Computed values

We ran HSEsol on FeCu7 (I4/mmm) (on the lattice of FePd7) and found that its net magnetization is 0.45 Bohr magnetons per atom.
We ran PBEsol on Ta7Co (Im-3m) (on the lattice of V7Co) and found that its net magnetization is 0.00 Bohr magnetons per atom.
We ran SOGGA on Cs2CrClBr5 (I4mm) (+2.4% biaxial strain in the (001) plane) and found that its net magnetization is 0.23 Bohr magnetons per atom.
We ran HISS on C20H12N4NiS8 (P-1) (at 1 GPa) and found that its net magnetization is 0.04 Bohr magnetons per atom.